monoclinic Pd5Pt2 (No. 12), (001) plane strained biaxially by -1% by SevenNet-l3i5 (machine-learned potential) -> strain energy 2.150 meV/atom, average in-plane stress (tensile positive) -2.265 GPa
HfTi3O8 (Immm), +0.8% uniaxial strain along [100] by PET-MAD-S 1.6 (machine-learned potential) -> strain energy 0.797 meV/atom, applied uniaxial stress (σ > 0 for tension) 2.935 GPa
orthorhombic AgPd2La2 (No. 65), (001) plane strained biaxially by -2% by CHGNet 0.3.0 (machine-learned potential) -> strain energy 4.143 meV/atom, average in-plane stress (tensile positive) -1.387 GPa
α-SrSiO3, (010) plane strained biaxially by -0.5% by rigid-ion Morse (force field) -> strain energy 0.222 meV/atom, average in-plane stress (tensile positive) -0.470 GPa
rhombohedral Hf2Cr2C3 (No. 160), ε_biax = +2% in the (10-10) plane, all other strains zero by DFT (PBEsol) -> strain energy 14.11 meV/atom, average in-plane stress (tensile positive) 9.680 GPa
HfPtGe (Pnma), +0.5% biaxial strain in the (010) plane by r2SCAN meta-GGA -> strain energy 0.758 meV/atom, average in-plane stress (tensile positive) 1.436 GPa
rhombohedral ordered Hg0.4Cd0.6Te (No. 160), (11-20) plane strained biaxially by +1% by BLYP+D3(BJ) -> strain energy 1.004 meV/atom, average in-plane stress (tensile positive) 0.536 GPa
Co2Ga3 (P-3m1), -1% uniaxial strain along [0001] by SevenNet-0 (machine-learned potential) -> strain energy 0.898 meV/atom, applied uniaxial stress (σ > 0 for tension) -2.133 GPa
rhombohedral InAgSe2 (No. 166), shear strain of +2.4% between the [0001] and [11-20] directions by PET-MAD-S 1.6 (machine-learned potential) -> strain energy 0.662 meV/atom, τ_shear 0.407 GPa
RbYS2 (R-3m), +3.6% shear strain between [11-20] and [0001] by DFT (PBEsol) -> strain energy 3.033 meV/atom, τ_shear 1.020 GPa
CrCo3 (I4/mmm), +1% biaxial strain in the (001) plane by MEAM (force field) -> strain energy 1.453 meV/atom, average in-plane stress (tensile positive) 2.064 GPa
V3W5 (Im-3m), +2.4% uniaxial strain along [111], other dimensions held by DFT (PBEsol) (remark: doubtful) -> strain energy 10.10 meV/atom
trigonal PtIrBaO6 (No. 149), ε_biax = +1% in the (0001) plane, all other strains zero by DFT (PBEsol) (remark: doubtful) -> strain energy 2.629 meV/atom, average in-plane stress (tensile positive) 2.962 GPa
CrIr3 (Pm-3m), +1.5% shear strain between [110] and [001] by PET-OMat-S (machine-learned potential) -> strain energy 2.519 meV/atom, τ_shear 3.842 GPa
tetragonal ZnMg2Se2Te (No. 119), shear strain of +2.25% between the [100] and [001] directions by r2SCAN meta-GGA -> strain energy 1.019 meV/atom, τ_shear 0.530 GPa
Li2SiO3 (Cmc21), +2.4% uniaxial strain along [010] by rigid-ion Morse (force field) -> strain energy 1.792 meV/atom, applied uniaxial stress (σ > 0 for tension) 2.393 GPa